Computed values

Compound  System  Method  Remark  ω_max(Γ) [cm-1]
D022 Al3Ta  under uniaxial strain of +2% in the [001] direction, other dimensions fixed  PET-OMat-S (machine-learned potential)  without LO-TO splitting  344